RbLu$_{2}$ScO$_{5}$ (R3m, no. 160) was studied in HSE06, where its calculated band gap equals 5.19 eV. MnO (F-43m) was studied in r2SCAN+U, where its calculated least direct gap equals 1.11 eV. Within r2SCAN+D4, Y$_{3}$Bi$_{4}$O$_{8}$Br$_{5}$ (P4mm, no. 99) is found to have a formation energy of -2.22 eV per atom. Within r2SCAN, MnTaN$_{2}$ (Cmcm, no. 63) is found to have a largest atomic moment of 3.35 μB, a magnetisation of 0.00 T, a size of the spin polarisation at Fermi level of 0.0 % and a lead of parallel spins over the best other order of -5.9 meV per magnetic atom. Measurements on NiMoO4 (C2/m) find a formation enthalpy of -251.3 kcal/mol (298 K). NiMoO4 (C2/m) was studied in r2SCAN+U, where its formation energy equals -1.74 eV per atom. Within r2SCAN+U, La2NiScO6 (P21/c) is found to have a calculated least direct gap of 1.06 eV. Within r2SCAN, InNbO$_{3}$ (R3, no. 146) is found to have a net magnetic moment of 0.00 μB per atom. CoAsO$_{4}$ (Pmn2$_{1}$, no. 31) was studied in r2SCAN+U, where its net magnetic moment equals 0.00 μB per atom. CsLuBr$_{4}$ (I4$_{1}$/a, no. 88) was studied in PBE, where its volume equals 45.7 Å³ per atom. Y$_{2}$MgH$_{8}$ (I4/mmm, no. 139) was studied in HSE06, where its calculated least direct gap equals 2.04 eV. PbNbS$_{3}$ (Pc, no. 7) was studied in PBEsol, where its formation energy equals -0.87 eV per atom. TiMnB$_{4}$ (P6/mmm, no. 191) was studied in r2SCAN, where its density equals 4.96 g/cm³, its energy above competing phases equals 2 meV/atom, its cohesive energy equals 6.17 eV/atom and its states at Fermi level equals 0.13 per eV per atom.